| formula | space group | system | method | result | experiment |
|---|---|---|---|---|---|
| RuNb$_{2}$O$_{6}$ (ruthenium niobium oxide) | P2$_{1}$ | - | r2SCAN meta-GGA | density 6.37 g/cm3; energy above the convex hull of competing phases 26 meV per atom; cohesive energy 6.44 eV atom⁻¹ | - |
| NiAuTe (nickel gold telluride) | C2/m | - | r2SCAN meta-GGA | density 11.44 g/cm3; energy above the convex hull of competing phases 43 meV per atom; cohesive energy 3.54 eV atom⁻¹; density of states at the Fermi level 0.48 per eV per atom | - |
| GaGe | C2/m | no spin | r2SCAN+rVV10 | density 5.57 g/cm3; cohesive energy 3.47 eV atom⁻¹; density of states at the Fermi level 0.187 per eV per atom | - |
| BaY2WTe6 | P21/m | - | r2SCAN+rVV10 | density 5.94 g/cm3; energy above the convex hull of competing phases 81 meV per atom; cohesive energy 4.68 eV atom⁻¹; density of states at the Fermi level 0.14 per eV per atom | - |
| NiCr2O4 | Imma | - | r2SCAN+U | density 5.21 g/cm3; energy above the convex hull of competing phases 22 meV per atom | NiCr2O4 (spinel, Fd-3m): density = 5.27 g/cm³ |
| ZnRh$_{2}$SiS$_{6}$ | C2/m | - | r2SCAN+rVV10 | density 4.59 g/cm3; cohesive energy 4.33 eV atom⁻¹ | - |
| CuHfO$_{3}$ (copper hafnium oxide) | P$\bar{1}$ | - | r2SCAN meta-GGA | density 8.73 g/cm3; energy above the convex hull of competing phases 80 meV per atom; cohesive energy 6.27 eV atom⁻¹ | - |
| LiTa2H6 | R-3m | - | r2SCAN meta-GGA | density 9.09 g/cm3; energy above the convex hull of competing phases -4 meV per atom; cohesive energy 3.72 eV atom⁻¹; density of states at the Fermi level 0.27 per eV per atom | - |
| Ba$_{2}$Sr$_{2}$BeO$_{5}$ (barium strontium beryllium oxide) | P$\bar{3}$m1 | - | r2SCAN meta-GGA | density 4.89 g/cm3; energy above the convex hull of competing phases 194 meV per atom; cohesive energy 5.29 eV atom⁻¹ | - |
| Ag$_{3}$Ga$_{2}$P$_{3}$ (silver gallium phosphide) | P1 | - | r2SCAN+rVV10 | density 6.06 g/cm3; energy above the convex hull of competing phases 60 meV per atom; cohesive energy 3.48 eV atom⁻¹; density of states at the Fermi level 0.12 per eV per atom | - |
| Ag$_{2}$HfTiO$_{5}$ (silver hafnium titanium oxide) | I4/mmm | - | r2SCAN meta-GGA | density 7.21 g/cm3; energy above the convex hull of competing phases 236 meV per atom; cohesive energy 5.63 eV atom⁻¹ | - |
| MgW$_{2}$O$_{6}$ (magnesium tungsten oxide) | Pbcn | - | r2SCAN+U | density 8.05 g/cm3; energy above the convex hull of competing phases 30 meV per atom | - |
| RbBaNiIrO$_{6}$ | R$\bar{3}$m | - | r2SCAN meta-GGA | density 6.90 g/cm3; energy above the convex hull of competing phases 22 meV per atom; cohesive energy 4.71 eV atom⁻¹ | - |
| ZrMnAu$_{2}$ intermetallic | P4/nmm | - | r2SCAN meta-GGA | density 12.25 g/cm3; energy above the convex hull of competing phases 108 meV per atom; cohesive energy 4.37 eV atom⁻¹; density of states at the Fermi level 0.34 per eV per atom | - |
| BaGdO (barium gadolinium oxide) | P4/nmm | - | r2SCAN meta-GGA | density 4.90 g/cm3; cohesive energy 4.98 eV atom⁻¹; density of states at the Fermi level 0.494 per eV per atom | - |
| In$_{2}$SbSe$_{5}$ | P3m1 | - | r2SCAN+rVV10 | density 5.86 g/cm3; energy above the convex hull of competing phases 26 meV per atom; cohesive energy 3.19 eV atom⁻¹ | - |
| YCo$_{2}$Cu$_{2}$Al intermetallic | Cmmm | - | GGA-PBEsol | density 7.09 g/cm3; energy above the convex hull of competing phases 81 meV per atom; density of states at the Fermi level 0.74 per eV per atom | - |
| HfNbFe$_{3}$Ru intermetallic | R3m | - | GGA-PBEsol | density 10.92 g/cm3; energy above the convex hull of competing phases 104 meV per atom; density of states at the Fermi level 1.01 per eV per atom | - |
| ZrTi$_{2}$Nb intermetallic | Fm$\bar{3}$m | - | r2SCAN meta-GGA | density 6.04 g/cm3; energy above the convex hull of competing phases 82 meV per atom; cohesive energy 5.29 eV atom⁻¹; density of states at the Fermi level 1.15 per eV per atom | - |
| Sc$_{4}$Mg$_{3}$Ag$_{3}$ intermetallic | P4/nmm | - | r2SCAN meta-GGA | density 4.59 g/cm3; energy above the convex hull of competing phases 11 meV per atom; cohesive energy 3.15 eV atom⁻¹; density of states at the Fermi level 0.66 per eV per atom | - |
| YScHfSe$_{5}$ (yttrium scandium hafnium selenide) | C2 | - | r2SCAN+rVV10 | density 5.57 g/cm3; energy above the convex hull of competing phases 14 meV per atom; cohesive energy 5.46 eV atom⁻¹ | - |
| AcMgAgBiAs | P3m1 | - | r2SCAN+rVV10 | density 7.62 g/cm3; energy above the convex hull of competing phases 60 meV per atom; cohesive energy 3.68 eV atom⁻¹ | - |
| K$_{3}$Na(SeS)(CO$_{3}$) | P3 | - | r2SCAN meta-GGA | density 2.32 g/cm3; energy above the convex hull of competing phases 46 meV per atom; cohesive energy 4.07 eV atom⁻¹ | - |
| Fe$_{3}$Pd$_{2}$Sb$_{10}$ (iron palladium antimonide) | P2$_{1}$2$_{1}$2 | - | r2SCAN+rVV10 | density 8.25 g/cm3; energy above the convex hull of competing phases 37 meV per atom; cohesive energy 3.56 eV atom⁻¹; density of states at the Fermi level 0.19 per eV per atom | - |
| Pd$_{5}$As$_{3}$ (palladium arsenide) | Amm2 | - | r2SCAN+rVV10 | density 9.31 g/cm3; energy above the convex hull of competing phases 48 meV per atom; cohesive energy 4.26 eV atom⁻¹; density of states at the Fermi level 0.47 per eV per atom | - |
| MnSiN$_{2}$ | I$\bar{4}$2d | - | r2SCAN meta-GGA | density 4.36 g/cm3; energy above the convex hull of competing phases -55 meV per atom; cohesive energy 5.42 eV atom⁻¹ | MnSiN2 (β-NaFeO2 type, Pna21): density = 4.22 g/cm³ (directly measured, not X-ray) |
| SrLa2CoO6 | P2/m | - | r2SCAN+U | density 5.73 g/cm3; energy above the convex hull of competing phases 78 meV per atom | - |
| BeGa$_{2}$Te$_{2}$ (beryllium gallium telluride) | I4$_{1}$/amd | - | r2SCAN+rVV10 | density 5.16 g/cm3; energy above the convex hull of competing phases 50 meV per atom; cohesive energy 3.29 eV atom⁻¹ | - |
| Ir4B | P21/m | - | r2SCAN meta-GGA | density 20.15 g/cm3; energy above the convex hull of competing phases 52 meV per atom; cohesive energy 7.01 eV atom⁻¹; density of states at the Fermi level 0.67 per eV per atom | - |
| NiSn$_{2}$Te$_{3}$ (nickel tin telluride) | P6$_{3}$/mmc | - | r2SCAN+rVV10 | density 6.31 g/cm3; energy above the convex hull of competing phases 54 meV per atom; density of states at the Fermi level 0.48 per eV per atom | - |
| Sn$_{2}$Si (tin silicide) | C2/c | - | r2SCAN meta-GGA | density 4.84 g/cm3; energy above the convex hull of competing phases 54 meV per atom; cohesive energy 3.68 eV atom⁻¹; density of states at the Fermi level 0.00 per eV per atom | - |
| Hf$_{4}$NiB (hafnium nickel boride) | P6$_{3}$/mmc | - | r2SCAN meta-GGA | density 11.98 g/cm3; energy above the convex hull of competing phases 278 meV per atom; cohesive energy 6.20 eV atom⁻¹; density of states at the Fermi level 0.87 per eV per atom | - |